Calculated properties

When Ac1 Rb2 Sm1 Te4 in P2/m is calculated with r²SCAN+rVV10 shifted to the HSE06 gap, the n(589 nm, E ⊥ ab) is 2.50, the refractive index nb at 589 nm is 2.74 and the refractive index along the a axis at 589 nm is 2.74.
We ran r²SCAN shifted to the HSE06 gap on Ba3 Na1 O20 Si6 Y3 in Ama2 and found that its refractive index along the a axis at 589 nm is 1.68, its refractive index nb at 589 nm is 1.69 and its refractive index at 589 nm for light polarized along c is 1.69.
When BaMn2Se3 in Cmcm is calculated with r²SCAN+rVV10 shifted to the HSE06 gap, the refractive index along the a axis at 589 nm is 2.74, the refractive index nb at 589 nm is 2.67 and the refractive index at 589 nm for light polarized along c is 2.92.
When C30H30CoF6N6O2 in P-1 is calculated with r²SCAN+rVV10 shifted to the HSE06 gap, the RI at 589 nm (47° from the c axis) is 1.64, the refractive index at 589 nm in a direction 47° from the b axis is 1.68 and the refractive index at 589 nm in a direction 37° from the a axis is 1.84.
When NaCuIn2S4 in I-4 is calculated with r²SCAN shifted to the HSE06 gap, the RI at 589 nm (polarization ⊥ c) is 2.71 and the refractive index at 589 nm for light polarized along c is 2.55.
We ran r²SCAN+rVV10 shifted to the HSE06 gap on Hg1 Te3 Zn2 in Cc and found that its RI at 589 nm (32° from the c axis) is 3.33, its refractive index nb at 589 nm is 3.35 and its refractive index at 589 nm in a direction 51° from the a axis is 3.40.
We ran r²SCAN+U+rVV10 shifted to the HSE06 gap on CsHgNiCl6 in C2 and found that its refractive index at 589 nm in a direction 46° from the b axis is 1.46, its refractive index at 589 nm in a direction 43° from the a axis is 1.71 and its RI at 589 nm (44° from the c axis) is 1.90.
When Li2PbOsCl8 in P-1 is calculated with r²SCAN+rVV10 shifted to the HSE06 gap, the RI at 589 nm (17° from the c axis) is 1.80, the refractive index at 589 nm in a direction 41° from the b axis is 1.89 and the refractive index at 589 nm for light polarized almost perpendicular to the bc plane is 2.22.